Simulation summary

[r²SCAN+rVV10] bare (110) surface of GaSb, etch step HF(g) → F (on 1 Ga) + H (on 1 Sb) (HF splitting its H-F bond, starting over Ga and Sb), 1.58 nm² surface cell (remark: charges from the smooth valence density): Bader charge of the reacting Ga atom at the transition state = 0.34 e, Bader charge of the reacting Sb atom at the transition state = -0.25 e, Bader charge of the reacting F atom at the transition state = -0.73 e, Bader charge of the reacting H atom at the transition state = 0.20 e